DFT results

bare RuAl(110), ordered monolayer of the phosphonic acid C10H6F17O3P (R-PO(OH)2 → RPO3H* + ½ H2, R = 1H,1H,2H,2H-perfluorodecyl), 2.66 molecules per nm², 1 per cell | optB88-vdW on rev-vdW-DF2 geometries (remark: not checked against measurements; r2SCAN+rVV10's magnetism here may be an artefact; noisy by about 0.05 eV) | work function of the bare surface 4.91 eV
AlCTa2 (P6_3/mmc, No. 194), nickel diffusing interstitially | r²SCAN | Ni magnetic moment at the saddle point 0 μ_B | V_rel (saddle point) 8.6 Å3 | nearest nickel-aluminum distance at the transition state 2.19 Å | nearest nickel-tantalum distance at the transition state 2.48 Å
bare CoSi2(111), ending in a Si-Co-Si trilayer, ordered monolayer of the phosphonic acid C8H19O3P (R-PO(OH)2 → RPO3H* + ½ H2, R = octyl), 3.28 × 10¹⁴ molecules/cm², 2 per cell | optB88-vdW on rev-vdW-DF2 geometries (remark: not checked against measurements; includes a rearrangement of the surface) | reaction energy per molecule relative to the uncoated surface and gas-phase molecules (negative = favorable) -2.70 eV
transition state for the gas-phase abstraction reaction SiH(CH3)3 + NH2 → SiH(CH2)(CH3)2 + NH3, via the spin-doublet route | ωB97X-D3(BJ) | C···H separation in the bond undergoing cleavage 1.30 Å | MBO(C–H) for the breaking bond 0.56 | length of the forming N–H bond 1.30 Å | forming-bond N-H Mayer BO 0.51